Simulation summary

Cl3KMg (space group Pm-3m, no. 221) by vdW-DF-cx -> lowest optical phonon at the zone centre (negative if imaginary) 65.99 cm⁻¹